rhombohedral NiPd₃Sb₈ in R-3 by SevenNet-0 (machine-learned potential) -> E_f -0.33 eV atom⁻¹
monoclinic S₂Se₆Sn₃Ta in P2/m, nanosheet, thickness 1 layer by rVV10 -> cleavage energy 0.37 J/m2
MgPbSSe in P-6m2, (11-20) surface, 8.0 Å film by DFT-HSE06 -> electron affinity (EA) 3.28 eV
monoclinic Cs₄Li₄S₃Se in Cm by DFT-PBEsol (remark: doubtful: it relaxed to a cell whose proportions differ from the given one's by over 8%) -> mean atomic volume 34.7 Å3/atom
Heusler Cu₂ErIn by PBEsol+U+SOC -> electronic DOS in a window of about ±0.2 eV centered on the Fermi energy 0.344 states/eV per atom, maximum atom-resolved spin moment 2.859 μ_B, max. abs. orbital moment on a single atom 3.406 μ_B
rhombohedral Ni₅Pt₃ in R3m by mTASK -> electronic DOS in a window of about ±0.4 eV centered on the Fermi energy 0.905 states/eV per atom, spin polarization ratio near the Fermi energy -66.27 %, maximum atom-resolved spin moment 1.121 μ_B
Mg2FeGa3 in P63/mmc by PBEsol+DMFT -> largest long-lived d-shell local moment in the paramagnetic state 0.937 μ_B, highest instantaneous on-site magnetic moment of the d electrons 1.944 μ_B
rhombohedral AsCa₂Rh₃ in R-3m, neutral point defect Bᵢ, 24-atom simulation cell, with respect to the elemental phases by SG4 (remark: doubtful: it includes the strain energy of another functional's geometry) -> defect formation energy 1.34 eV
hexagonal Ag₄Al₆Ca in P-6m2, point defect Cd_{Ag} (9-fold site), sublattice concentration 1/12 by PET-OMAD-S (machine-learned potential) -> energy of substitution 0.93 eV
monoclinic Cu₉Ga₅Y₃Zn in C2/c, large pair separation by DFT-PBEsol -> electronic DOS in a window of about ±0.4 eV centered on the Fermi energy 0.478 states/eV per atom, energy of the pair relative to the two isolated defects -0.005 eV
PuOCl in P4/nmm, (100) surface, 5.9 Å film by DFT-r2SCAN -> electron affinity (EA) 2.73 eV
Al2S3 in Cmc21 by rVV10 -> mean atomic volume 20.0 Å3/atom